Calculated properties

Randomly placed Nb atoms on Ru sites in hexagonal Ru (P6_3/mmc, no. 194) (c = 6.2/100 per lattice site) was studied in r²SCAN on PBEsol geometries, where its density of states at the Fermi level equals 0.77 states/(eV atom).

the reaction of the HF2⁻ anion with Ge(OH)3–OGe(OH)3 (model compound for GeO2) that cleaves the Ge–O linkage in water (no extra explicit H2O, [etchant] = 1 M, associative mechanism) was studied in r²SCAN-D4/SMD//B3LYP-D4 (remark: this method missed its lab check; the change with temperature is unreliable; the vibrations don't confirm a saddle; with so few waters the barrier may be far off), where its log10 of the per-bond transition state theory rate in s⁻¹ at 80 °C in 1 M etchant equals 7.9.

Sn on Hf's site in HfSiO4 (I41/amd) (charge -1, spin 1/2, about D2d symmetry, nucleus: O with 1 Si at 1.61 Å, 1 Hf at 2.17 Å and 1 Sn at 2.20 Å, 2.2 Å from the atom with the most spin, mean of 4 alike) was studied in HSE (remark: this charge is never the stable one), where its ¹⁷O HFC principal value Aii (lowest in magnitude) equals -94.6 MHz, its intermediate-magnitude principal value of the ¹⁷O hyperfine tensor equals -95.0 MHz, its oxygen-17 hyperfine interaction tensor eigenvalue farthest from zero equals -124 MHz and its A_iso^core(¹⁷O) equals 6.56 MHz.

Within r²SCAN, a Zn atom (bonded to 4 O; 3.88 Å from the defect) (the lower in shift of 2 such) at an O vacancy (charge 0; the missing O was bonded to 4 Zn; nearest metals Zn at 1.5 Å, Zn at 1.5 Å, Zn at 1.9 Å, Zn at 2.4 Å and Zn at 3.4 Å) in amorphous Ga-Zn-O with Ga:Zn = 1:5 (remark: not checked against measurements; a learned potential made the glass; with the core hole its sign may differ) is found to have an initial-state Zn 1s core-level shift (CLS) from the mean Zn binding energy in the defect-free film of -0.64 eV and a Zn 1s binding energy shift in the initial-state approximation, relative to the same atom without the defect of -0.03 eV.

Within HISS, an interface-adjacent In vacancy in the Al2O3/In0.5Ga0.5As(001) heterostructure with a cation-terminated In0.5Ga0.5As surface (9.3 Å into the In0.5Ga0.5As from interface 2, the lower cation-terminated (001) face of In0.5Ga0.5As against Al2O3, at a site bonded to 4 As) (remark: one site in one model; the defect moves or rebonds away from this site; not converged with the cell's size; the same calculation in HSE06 missed its lab check) is found to have an effective correlation energy U_eff at charge state +1 of 0.87 eV, an effective correlation energy U_eff at charge state 0 of -0.74 eV and an effective correlation energy U_eff at charge state -1 of 0.37 eV.

the gas-phase dissociative ionization e⁻ + CoCp(CO)(py) → CoCp(py) + CO⁺ + 2 e⁻ (py: pyridine) was studied in ωB97M-V//ωB97X-D3(BJ) (remark: not checked against measurements; the double hybrid and the other functionals disagree; a ground state's spin is unsure), where its minimum energy thermochemically required for the reaction at 0 K equals 15.23 eV.

one lead atom on an unsupported InSe monolayer with one selenium vacancy on the upper side was studied in RPBE on r²SCAN+rVV10 geometries (remark: the same calculation in r2SCAN+rVV10 missed its lab check), where its Eb at the lowest-energy site, relative to the free atom (positive = bound) equals 1.64 eV, its saddle-point energy for permeation relative to the free atom equals -0.16 eV, its energy relative to an adatom on the pristine sheet at its deepest site equals -0.80 eV and its relative energy of the pass-through transition state (zero: adatom on pristine sheet) equals 0.68 eV.

Within r²SCAN, the fluorine–nitrogen-vacancy complex in the vicinity of the Si(001)–Si3N4 interface (0.3 Å from interface 1 on the amorphous Si3N4 side) (remark: one site in one model; the defect moves or rebonds away from this site; includes a wider rearrangement of the stack; its depth differs with its charge; not checked against measurements) is found to have an Eb vs. free F atom (EF at Si midgap, positive if bound) of 6.86 eV and a binding energy relative to an isolated F atom with the Fermi level at the Si conduction band minimum (positive = bound) of 6.48 eV.